crystal & symmetry & method & result \\
\hline
C$_8$H$_{14}$Cu$_2$N$_6$O$_5$ & C2/c & r²SCAN+rVV10 & hole effective mass m$_h$* at 3° to the [101] axis 16 mₑ; hole effective mass m$_h$* at 16° to the [10$\bar{1}$] axis 44 mₑ \\
Zr$_3$Sr$_5$F$_{22}$ & P2$_1$2$_1$2 & r²SCAN & hole effective mass along the b axis 9.5 mₑ \\
GaHo$_3$O$_6$ & Cmc2$_1$ & r²SCAN & hole effective mass along the c axis 0.81 mₑ; hole effective mass along the b axis 9.1 mₑ; hole effective mass along the a axis 13 mₑ \\
RuRb$_2$O$_2$F$_4$ & C2/m & r²SCAN & hole effective mass along the b axis 6.6 mₑ \\
Pb$_2$TeO$_5$ & C2/c & r²SCAN & hole effective mass m$_h$* at 17° from the (100) normal 1.1 mₑ; hole effective mass along the b axis 1.6 mₑ; hole mass 17° off the c-axis 3.1 mₑ \\
CsC3N3Se3 & C2/c & r²SCAN+rVV10 & effective mass of holes at 10° to the a-axis 1.2 mₑ; hole effective mass at 10° from the normal to the ab plane 5.0 mₑ \\
Ba$_8$P$_3$NCl$_4$ & R$\bar{3}$m & r²SCAN+rVV10 & hole effective mass m$_h$* in the (001) plane 4.8 mₑ; hole effective mass along the c axis 16 mₑ \\
Bi$_2$Ba$_2$O$_2$S$_3$ & C2/m & r²SCAN+rVV10 & hole effective mass m$_h$* at 7° from the (100) normal 0.45 mₑ; hole effective mass along the b axis 0.74 mₑ; hole mass 7° off the c-axis 1.7 mₑ \\